First-principles data

1. Cs2SrMgI6 (Fm-3m): r²SCAN+rVV10 energy above the convex hull 40 meV per atom, cohesive energy 3.06 eV per atom, ρ 4.24 g cm⁻³, DFT+SOC formation energy -1.638 eV per atom